DFT results

At the r²SCAN level, Ti3Cu2Al [#227] shows a volume of 15.0 Å³ per atom.
At the r2SCAN+rVV10 level, Fe2ZrS7 [#31] shows a density of 4.30 g/cm³, an energy above competing phases of 44 meV/atom and a cohesive energy of 4.61 eV/atom.
At the r²SCAN level, Y2HfSi [I4/mcm] shows a volume of 26.5 Å³ per atom.
According to r2SCAN+U, AgMnSbO4F2 [P21/c] has a calculated band gap of 1.45 eV.
According to PBEsol+DMFT at 600 K, paramagnetic, Ba2Sr2MnFeTaWO12 [#9] (double counting: following, kelvin: 600) has a paramagnet's gap by DMFT of 0.0 eV, a paramagnet's largest lasting local moment along one axis by DMFT of 4.75 μB and a largest instantaneous local moment along one axis by DMFT of 4.78 μB.
According to r2SCAN+U, Cu2Ni2O5 [#156] has a net magnetic moment of 0.19 μB per atom.
According to r²SCAN, Fe6H [C2/m] has a net magnetic moment of 2.25 μB per atom.
According to r²SCAN, Rb6Ti7Te14 [#146] (remark: the magnetic order is undecided) has a largest atomic moment of 0.87 μB, a magnetisation of 0.08 T and a lead of parallel spins over the best other order of 0.0 meV per magnetic atom.